Calculated properties

| compound | space group | method | colour CIELAB (L*) | colour CIELAB (a*) | colour CIELAB (b*) | colour CIELAB (C*) |
|---|---|---|---|---|---|---|
| LaCrC | P4/nmm | r2SCAN+rVV10 | 75 | -4 | 7 | 8 |
| TbPdAs | Pnma | DFT-r2SCAN | 74 | 0.00 | 2 | 2 |
| HfTiMn2 | Fm-3m | DFT-r2SCAN | 67 | -1 | -3 | 4 |
| tetragonal LaC2 | I4/mmm | DFT-r2SCAN | 82 | 3 | 69 | 69 |
| BaYMg4 | F-43m | DFT-r2SCAN | 72 | 11 | -11 | 16 |
| Tm3Mg2Al2 | Cmmm | DFT-r2SCAN | 79 | -1 | 1 | 2 |
| SrMg4Au2 | P42/mnm | DFT-r2SCAN | 90 | -2 | 3 | 3 |
| Pd5AlSe | P4/mmm | DFT-r2SCAN | 82 | 3 | 4 | 5 |